| compound | symmetry | theory | magnetic moment [μ_B/atom] |
|---|---|---|---|
| K4PtTeSe4 | Pmmm, #47 | r²SCAN+rVV10 | 0.0 |
| brucite Mg(OH)2 | - | r²SCAN+D3 | 0.0 |
| LiFePd2 | P4/mmm, #123 | r2SCAN | 0.0 |
| Sr2FeNbO6 | Fm-3m | r2SCAN | 0.0 |
| Mn5P2Te2 | P-3m1, #164 | r2SCAN | 0.0 |
| CsTl3TiO4 | P1, #1 | HSEsol | 0.0 |
| Nb2GeC MAX phase | P63/mmc, #194 | PBE | 0.0 |
| ordered Hg0.5Zn0.5S | R3m, #160 | r²SCANh | 0.0 |
| N2S3O5 | Cm, #8 | rev-vdW-DF2 | 0.0 |
| LiCuFeF6 | P2, #3 | r²SCAN+U | 0.4 |
| CuScTi2S6 | P-31m | r²SCAN+rVV10 | 0.0 |
| Rb2Pb(TeO3)2 | R-3m, #166 | r2SCAN | 0.0 |
| Bi2Th3O7Se2 | P-3m1, #164 | r2SCAN | 0.0 |
| Na2SrGeSe4 | I-42m, #121 | r²SCAN+rVV10 | 0.0 |
| (H2S)(Br2) | Imm2, #44 | r²SCAN+rVV10 | 0.0 |
| Sc8Rh | P-62m, #189 | PBE | 0.0 |
| LaLuSeS2 | Cmc21, #36 | r²SCAN+rVV10 | 0.0 |
| ZrIn3 | I4/mmm, #139 | PBE | 0.0 |
| RbSnIO6 | P312, #149 | PBE | 0.0 |
| Sr2NiPoO6 | Fm-3m | HSE06 | 0.2 |
| CeCo4P2 | Cmmm, #65 | r2SCAN | 0.8 |
| Li3CrO4Cl | P4/nmm, #129 | r2SCAN | 0.0 |
| MnTa2NbS8 | Pmm2, #25 | r²SCAN+rVV10 | 0.0 |
| FeCrO3F3 | C2/m, #12 | PBE | 0.0 |
| NaHg2TiF6 | C2, #5 | r²SCAN+U | 0.0 |
| NaAcTc2O6 | R32 | r²SCAN+rVV10 | 0.0 |
| K2B2S3O13 | P1, #1 | r2SCAN | 0.0 |
| CsTaS3 | P63/mmc | r²SCAN+rVV10 | 0.0 |
| Cs3Au(CN)2 | P-3m1, #164 | r2SCAN | 0.0 |
| VRu3PtBe3 | R-3m | r2SCAN | 0.1 |
| EuRuIrAs2 | I-4m2, #119 | r2SCAN | 1.4 |
| LiNi2(PO4)2 | Amm2 | r2SCAN | 0.3 |